First-principles data

Compound & Space group & System & Theory & Remark & Result \\
\hline
Zr4RuOs3Fe4Sn4 & P-43m & - & HSE & - & calculated band gap E_g 1.2 eV \\
NbAgIn2 & P4/mmm & neutral Nb self-interstitial (Nb_i), periodic cell with 32 atoms & r²SCAN & - & DOS near E_F (about ±0.4 eV) 0.417 states/eV per atom \\
Be8S7O & Imm2 & - & GGA-PBEsol & - & absorption edge at α = 10 μm⁻¹ 4.895 eV; reflectance at 589 nm 17.96 %; RI at 589 nm 2.471; k (589 nm) 0.000; RI at 193 nm 3.717; k (193 nm) 1.700 \\
ordered MgS0.5Te0.5 & R3m & neutral vacant Mg site (Va_Mg) (next to 1 S and 3 Te), periodic cell with 64 atoms & r²SCAN+D3(BJ) & - & total spin magnetic moment of the cell 2 μ_B; largest single-site spin moment (m_max) 0.344 μ_B \\
Cr4CP3 & C2 & - & r²SCAN & - & mass density 5.901 g/cc; average nearest-neighbor distance 2.099 Å; length of lattice vector a 8.195 Å; unit-cell edge length b 7.842 Å; c-axis length 5.881 Å; β (conventional cell) 111.2 deg \\
LaOH & F-43m & F at the O position (F_O), substitution level 1/8 & HSE & - & calculated largest E_g near the Fermi energy 4.498 eV; calculated HOMO-LUMO energy gap ΔE_HL 0.000 eV \\
La3Ir & Pnma & (1 0 0) surface, 3.7-Å-thick slab & HSEsol+SOC & - & DOS near E_F (about ±0.2 eV) 1.137 states/eV per atom \\
Hf3Ge2 & P4/mbm & vanadium at the Ge position, substitution level 1/12 & LDA & doubtful: it includes the strain energy of another functional's geometry & energy of substitution 2.8 eV \\
Fe11Si & C2/m & Co at the Fe position (Co_Fe) (site 1 of 5), substitution level 1/33 & GGA-PBEsol & - & DOS near E_F (about ±0.4 eV) 0.889 states/eV per atom; spin polarization near the Fermi level 13.78 %; total spin magnetic moment of the cell 67.35 μ_B; largest single-site spin moment (m_max) 2.389 μ_B \\
Zr6PdSe2 & P-62m & (10-10) surface, 12.9-Å-thick slab & PET-MAD-S 1.6 (machine-learned potential) & - & specific surface energy 1.2 J m-2 \\
CaBiS2Br & C2/m & (1 0 0) surface, 13.2-Å-thick slab & rSCAN & - & CBM depth below vacuum 4.3 eV \\
MgLaAgSi2 & I-4m2 & (1 0 0) surface, 6.4-Å-thick slab & r²SCAN+SOC & - & work function Φ 3.9 eV \\